Compound; Space group; System; Functional; Remark; Result
NiAl; Pm-3m; interstitial Br, most stable site, Br next to 4 Ni and 4 Al; DFT (r2SCAN); -; "minimum Br-Ni distance 2.18 Å; minimum Br-Al distance 2.22 Å; distance between the Br atom and the closest Al site of the perfect lattice 1.52 Å"
Gd_Hf–V_O pair at the 180° (010) DW in polar o-phase HfO2 (Pca2_1); -; wall: locally Pbca with tetragonal pattern reversed and polar layers in register, charge: +1, defect positions: (0, 0, 0) and (0.25, -0.25, -0.25) in nonpolar parent cell, site: O (CN 3), wall area per complex: 53 Å²; HSE06 on r2SCAN+rVV10 geometries; "not checked against measurements; the defect partly reverses its neighbours; the defect changes its form as the wall passes; the defect's form is only metastable; uncorrected for its images' field, which can attract the wall"; magnitude of the defect energy difference between the two domains 0.252 eV
Nb4CoSi; P4/mcc; r2SCAN-optimized geometry; r2SCAN with spin–orbit coupling + Boltzmann transport with a constant mean free path; "the same calculation in r2SCAN missed its lab check; a component's sign depends on the scattering that is assumed"; "ordinary RH (B ∥ a, B → 0, 295 K) 2.98 ×10⁻¹⁰ m³/C; initial slope dρ_H/dB of the ordinary Hall resistivity at 295 K for B ∥ c (negative if electron-like) 0.237 ×10⁻¹⁰ m³/C; low-field ordinary Hall constant at 295 K, averaged over field directions (positive if hole-like) 2.07 ×10⁻¹⁰ m³/C"
β-Si3N4; P63/m; Al on Si's site next to a vacancy of N, charge +2, on the N site with 3 Si at 1.73 Å; DFT (r2SCAN); "such values missed their lab check; the frozen core may make Si's shifts 10 to 20% too large"; "initial-state EB(defective) − EB(pristine) for Si 2p, averaged over 2 atoms 3.2 Å from the defect center 1.83 eV; initial-state EB(defective) − EB(pristine) for Si 2p, averaged over 2 atoms 3.5 Å from the defect center 0.64 eV"
single Au adatom on bare α-quartz SiO2(0001), closed by siloxane bridges; -; -; r2SCAN+rVV10; -; "adatom–O bond length (shortest) at the most stable site 3.01 Å; had at the global-minimum site (zero at the clean surface's outermost atom) 2.28 Å; q_Bader at the most stable adsorption site 0.01 e; size of the adatom's Hirshfeld spin moment at its lowest-energy binding site 0.89 μB"
ZnInGaO4; R3m; V on Zn's site, ordered model, charge +3, no free-carrier scattering, 1e20 defects/cm³, 300 K, relaxation-time approximation; HSE06 (partly with r2SCAN force constants) + T-matrix and Boltzmann transport; "the same calculation in r2SCAN missed its lab check on dopants that give free carriers; the defect's scattering is probably a little low; the real, disordered material conducts heat much less well"; "cut-off frequency below which phonon modes account for 50% of the lattice heat conduction 1.3 THz; phonon mean free path Λ corresponding to a normalized cumulative thermal conductivity of 50% 230 nm"
H_i in a-In-Zn-O (In:Zn = 1:2); -; mean of the values at the individual sites; DD-PBE0 + transition-state theory with r2SCAN prefactors; "a learned potential made the glass; not checked against measurements"; "log10 proton-transfer rate constant (s⁻¹) at 100 °C, O–H···O → O···H–O, lowest-barrier hop, q = +1 3.5; log10 proton-transfer rate constant (s⁻¹) at 250 °C, O–H···O → O···H–O, lowest-barrier hop, q = +1 6.3; log10 proton-transfer rate constant (s⁻¹) at 400 °C, O–H···O → O···H–O, lowest-barrier hop, q = +1 7.9"
TiOsSi; Ima2; crystal structure from r2SCAN, cell edges c, a, b in order of increasing length; LAK; -; mean Fermi velocity vF 3.03 ×10⁵ m/s
amorphous HfO2 with 6.7 OH/nm²; -; reaction O-H* + HfCpCl3 → O-Hf(C5H5)Cl2* + HCl (HfCpCl3 = trichloro(cyclopentadienyl)hafnium), A = 1.19 nm² per cell; r2SCAN+rVV10; "not checked against measurements; one patch of a glass that a learned potential made"; E(separated products) − E(separated reactants) -1.07 eV
loss of H⁺ from C6H9NO6 to give C6H8NO6⁻ in water; -; ligand, in any protonation state: nitrilotriacetate; DLPNO-CCSD(T)/CBS//B3LYP-D4 plus ωB97M-V/SMD solvation with no outer waters and a literature proton hydration energy; "the same calculation in ωB97M-V/SMD missed its lab check; the method's mean absolute error on like measurements is 3.2 log units"; pKa value at 25 °C 3.3
non-crystalline In–Ga–Zn oxide with [In]:[Ga]:[Zn] = 3:1:1; -; "O atom (neighbours Ga at 1.89 Å (which has 4 O), Zn at 1.97 Å (3 O), Zn at 2.09 Å (5 O), In at 2.16 Å (5 O); 2.58 Å from the defect) at an O vacancy (charge +2; the missing O was bonded to 2 In and 2 Zn; nearest metals In at 2.2 Å, In at 2.3 Å, Zn at 2.4 Å, Zn at 2.8 Å and Zn at 3.0 Å), 1 eV smearing, energy calibration from the experimental ZnO peak position"; LAK with a full core hole on r2SCAN geometries; "such values missed their lab check; a learned potential made the glass"; "O K-edge absorption onset at a cross section of 0.25 Mb 532.48 eV; centroid energy of the O K-edge absorption spectrum between 528 and 548 eV 538.49 eV; oxygen K-edge absorption peak energy (1st of 2 peaks) 534.9 eV; hν at the 2nd of 2 O K-edge absorption maxima 538.4 eV"
gas-phase reaction SiCl3(NHEt) → SiCl3(NH2) + C2H4; -; -; CCSD(T)//PBE0-D3(BJ); not checked against measurements; ΔH(298 K) of reaction 67.6 kJ/mol